Calculated properties

| Compound | Space group | Case | Method | Remark | Calculated surface bandgap E$_{g}$ [eV] |
|---|---|---|---|---|---|
| frohbergite (FeTe$_{2}$) | - | (100) slab, terminated by Te over Fe | r²SCAN | - | 0.00 |
| CaCrP2O7 | P-1 | (001) surface, ending in CaO over O | r2SCAN+U | - | 1.94 |
| C$_{15}$H$_{12}$CoN$_{6}$O$_{3}$ | P$\bar{1}$, No. 2 | (100) slab, terminated by N (out of CNH$_{2}$) over N, C (out of C$_{3}$NH), C, C, 2 C, H, C$_{2}$NH (out of C$_{3}$NH), C, C, NH, CH$_{2}$ (out of CNH$_{2}$) and H | r2SCAN+rVV10 | - | 1.26 |
| magnesium nickel oxide (Mg$_{2}$NiO$_{3}$) | C2/m, No. 12 | (131) slab, terminated by Mg$_{2}$NiO$_{3}$ over Mg$_{2}$NiO$_{3}$ | r2SCAN+U | - | 3.19 |
| Ba1 Nb2 O11 P2 | R$\bar{3}$c, No. 167 | (10$\bar{1}$4) slab, terminated by O over O, O and Nb | r²SCAN | - | 1.84 |
| Au1 Ba1 Se2 Te1 Y1 | Cmcm, No. 63 | (001) slab, terminated by a half layer of BaAuTe over Se | r2SCAN+rVV10 | - | 0.60 |
| YScS3 | Pnma | (001) surface, ending in 2 S over S | r²SCAN | - | 2.14 |
| Mg6Sn2Ge | Immm | (110) surface, ending in 3 Mg over Sn2Ge | r²SCAN | - | 0.32 |
| Ba2 Ge1 S10 Sb4 | P4$_{2}$/mbc, No. 135 | (101) slab, terminated by a half layer of Ba over a half layer of S, a half layer of Ba and SbS | r2SCAN+rVV10 | - | 1.41 |
| lanthanum copper oxide (LaCuO$_{2}$) | P6$_{3}$/mmc, No. 194 | (10$\bar{1}$0) slab, terminated by CuO$_{2}$ over 2 La | r²SCAN | - | 2.36 |
| strontium copper zinc oxide (Sr$_{9}$Cu$_{2}$Zn$_{4}$O$_{14}$) | C2/m, No. 12 | (20$\bar{1}$) slab, terminated by O over O and Sr | r²SCAN | - | 0.71 |
| Cu1 In1 O3 S1 Sr2 | P4/nmm, No. 129 | (102) slab, terminated by O over In, SrO and Cu | r²SCAN | - | 0.00 |
| C$_{5}$H$_{10}$ErNO$_{8}$ | P2$_{1}$, No. 4 | (10$\bar{2}$) slab, terminated by H (out of HO) over H, O (out of 3 O), H$_{2}$N (out of H$_{4}$NO), a half layer of C, CH, H, H (out of CHO), O (out of HO$_{2}$), HO (out of HO$_{2}$), CO (out of CHO), a half layer of C, H$_{2}$O (out of H$_{4}$NO), 2 O (out of 3 O), Er, C, O (out of HO) and HO | r2SCAN+rVV10 | 4f levels left out | 4.87 |
| BaYCuSe3 | Cmcm | (011) surface, ending in Cu over Se | r2SCAN+rVV10 | - | 0.71 |
| cesium titanium chloride (Cs$_{3}$TiCl$_{6}$) | C2/c, No. 15 | (100) slab, terminated by a half layer of TiCl$_{2}$ over Cl | r2SCAN+U+rVV10 | - | 0.99 |
| La10S19 | P42/n | (101) surface, ending in S (out of LaS) over half a plane of S, La (out of LaS) and LaS | r²SCAN | - | 0.98 |
| cuprite-type Ag$_{2}$O | - | (221) slab, terminated by a half layer of Ag over O | r²SCAN | - | 0.00 |
| MoO3 | Pna21 | (110) surface, ending in half a plane of O over half a plane of O and Mo2O3 | r²SCAN | - | 2.02 |
| C3 N6 Sc2 | R$\bar{3}$c, No. 167 | (11$\bar{2}$0) slab, terminated by CN$_{4}$ over 2 C | r²SCAN | - | 2.67 |
| CaB2C2 | I4/mcm | (101) surface, ending in B over C | r²SCAN | - | 0.56 |
| Bi2 S2 Se1 | R$\bar{3}$m, No. 166 | (0001) slab, terminated by S over Bi | r2SCAN+rVV10 | - | 1.06 |
| lanthanum gallium nitride (La$_{2}$GaN$_{3}$) | C2/c, No. 15 | (001) slab, terminated by N over La | r²SCAN | - | 1.91 |
| calcium gallium antimonide (Ca$_{5}$Ga$_{2}$Sb$_{6}$) | Pbam, No. 55 | (110) slab, terminated by Ga over Sb | r2SCAN+rVV10 | - | 0.00 |
| sodium indium oxide (NaInO$_{2}$) | R$\bar{3}$m, No. 166 | (10$\bar{1}$4) slab, terminated by O over NaIn | r²SCAN | - | 2.46 |
| Bi2Se3 | P21/m | (100) surface, ending in Se over BiSe | r2SCAN+rVV10 | - | 1.12 |
| Ag3 S4 Sb1 | I$\bar{4}$2m, No. 121 | (001) slab, terminated by a half layer of Ag over 2 S | r²SCAN | - | 0.50 |
| barium platinum hafnium oxide (Ba$_{2}$PtHfO$_{6}$) | Fm$\bar{3}$m, No. 225 | (110) slab, terminated by a half layer of O over Ba$_{2}$PtHfO$_{2}$ | r²SCAN | - | 0.79 |
| BaSeF | C2/m | (111) surface, ending in Se over F | r2SCAN+rVV10 | - | 1.95 |
| H8 O8 Sn1 Sr2 | P2$_{1}$/c, No. 14 | (001) slab, terminated by a half layer of O$_{4}$H$_{2}$ over 2 H | r²SCAN | - | 4.11 |
| CdZnSeS | R3m | (11-20) surface, ending in CdZnSeS over CdZnSeS | r²SCAN | - | 1.11 |
| Ba1 F12 Sb2 | P$\bar{1}$, No. 2 | (001) slab, terminated by F over F and F | r2SCAN+rVV10 | - | 5.88 |
| silver ruthenium oxide (AgRuO$_{3}$) | R$\bar{3}$, No. 148 | (10$\bar{1}$4) slab, terminated by Ag over RuO | r²SCAN | - | 0.57 |